Computed values

We ran transition-state theory on optB88-vdW//r²SCAN+rVV10 on HfCl4 adsorbed on a full inhibitor layer of FC6H4NH2 (bound by FC6H4NH2 + OH* → C6H5NF* + H2O; 3.3 per nm²) on amorphous HfO2 with 6.7 OH/nm² (A = 1.19 nm² per cell) (remark: not checked against measurements; it binds more strongly between the inhibitors; one patch of a glass that a learned potential made; rates may be too high at low temperature; with estimated vibrations) and found that its Arrhenius activation energy of molecular desorption at 250 °C is 0.81 eV, its log10 of the first-order rate constant for molecular desorption in s⁻¹ at 150 °C is 8.6, its log10 of the first-order rate constant for molecular desorption in s⁻¹ at 250 °C is 10.4 and its log10 of the first-order rate constant for molecular desorption in s⁻¹ at 350 °C is 11.7.